First-principles data

Mg₃Ga₈Al₂Sn₃P₁₆ in P23 was studied in r2SCAN, where its density ρ equals 3.63 g cm⁻³, its energy relative to competing phases equals 20 meV atom⁻¹ and its E_coh equals 3.58 eV atom⁻¹.
Within evGW0, Sr2TiSnN4 in I-4 is found to have a calculated band gap E_g of 3.66 eV.
Within r2SCAN+rVV10, BeWN₂ in P6₃mc is found to have a magnetic moment per atom of 0.00 μB per atom.
TiO₂ in C2/m was studied in r2SCAN+U, where its bulk modulus B_0 equals 192 GPa. Experiment gives TiO2 (rutile, P42/mnm) a bulk modulus of 216 GPa (298 K).
Within r2SCAN+rVV10, ordered SbSiAs₄Te₁.₅Se₁.₅ in P1 is found to have a density ρ of 4.83 g cm⁻³ and an E_coh of 3.19 eV atom⁻¹.
Cd₃SiO₅ in P4/nmm was studied in r2SCAN, where its bulk modulus B_0 equals 140 GPa.
Within r2SCAN+rVV10, the Sr₂AgAsTe (101̄1) surface in P6₃/mmc (remark: may be polar) is found to have an E_surf of 0.87 J m-2.
Nb2CSe2 in R-3m was studied in r2SCAN, where its density ρ equals 6.63 g cm⁻³, its energy relative to competing phases equals 37 meV atom⁻¹, its E_coh equals 5.98 eV atom⁻¹ and its density of states at the Fermi level equals 0.15 per eV per atom.
Within r2SCAN, Ag₂Au₃Sc₅O₁₀ in C2/m is found to have an enthalpy of formation of -2.47 eV atom⁻¹.
Within RPA, on RPBE's structures, the (0001) surface of Sr2NiIr in R3m is found to have a hydrogen adsorption energy in the random phase approximation of -0.51 eV.
Within r2SCAN, PaTaC₂ in Pnma is found to have a density ρ of 13.15 g cm⁻³, an energy relative to competing phases of -89 meV atom⁻¹, an E_coh of 8.11 eV atom⁻¹ and a density of states at the Fermi level of 0.43 per eV per atom.
Hf₂TeO₇ in P2₁/c was studied in r2SCAN, where its modulus of rigidity equals 69 GPa and its elastic modulus (E) equals 177 GPa.
ZnSiP2 in Pca21 was studied in the study of doping limits (r2SCAN, against HSE06's band edges), where its lowest Fermi level attainable by p-type doping, referenced to the VBM equals -0.08 eV, its n-type doping limit below the conduction band minimum equals 0.14 eV and its max(n-type doping limit below CBM, p-type doping limit above VBM) equals 0.14 eV.
Rb₂ZnMn₂Se₄ in Ibam was studied in r2SCAN, where its magnetic moment per atom equals 0.00 μB per atom.
In2Se3 in Cm was studied in r2SCAN+rVV10, where its modulus of rigidity equals 14 GPa and its elastic modulus (E) equals 38 GPa.
LiBN in Immm was studied in r2SCAN+rVV10, where its atomic volume equals 9.1 Å^3/atom.
MgSnO₃ in P3̄1c was studied in r2SCAN, where its bulk modulus B_0 equals 144 GPa.
Zr₁₁C₈ in C2/m (ISPIN = 1) was studied in r2SCAN, where its density ρ equals 6.33 g cm⁻³, its E_coh equals 7.39 eV atom⁻¹ and its density of states at the Fermi level equals 0.309 per eV per atom.
ScGe₂ in Cmcm was studied in LDA, where its magnetic moment per atom equals 0.00 μB per atom.
Within r2SCAN, YBiO4 in I41/amd is found to have an atomic volume of 15.6 Å^3/atom.
Within r2SCAN, MoAlGe in Cmcm is found to have an enthalpy of formation of -0.13 eV atom⁻¹.
Within HSE06, Y6MoO12 in R-3 is found to have a calculated band gap E_g of 3.65 eV.
Li₆Sr₂PbO₆ in R3̄ was studied in r2SCAN, where its magnetic moment per atom equals 0.00 μB per atom.
Within rev-vdW-DF2, Bi4InSe7 in P-3m1 is found to have an atomic volume of 28.4 Å^3/atom.
Cu₂SiSe₂S in Cmc2₁ was studied in HSE06+D3, where its magnetic moment per atom equals 0.00 μB per atom.
Within r2SCAN+rVV10, RbAlTiO4 in P63 is found to have an enthalpy of formation of -3.08 eV atom⁻¹.
Within r2SCAN, MoBAs in Cmmm is found to have a magnetic moment per atom of 0.00 μB per atom.
Within GW (G₀W₀@r2SCAN), Y₃Mg₂AlSi₂O₁₂ garnet in I4₁/acd (start: r²SCAN) is found to have a calculated band gap E_g of 6.83 eV.
Li₈Cd₄InSn₂SbTe₁₆ in P4̄ was studied in HSE06, where its calculated band gap E_g equals 0.96 eV.
Within r2SCAN+rVV10, defect chalcopyrite CoGa₂S₄ is found to have an enthalpy of formation of -0.74 eV atom⁻¹.
the ordered Sc₂AgGa₀.₅Al₀.₅ (100) surface in P4/mmm was studied in r2SCAN, where its E_surf equals 1.33 J m-2.
the Sc₃MgN (110) surface in Pm3̄m was studied in r2SCAN+rVV10, where its E_surf equals 1.99 J m-2.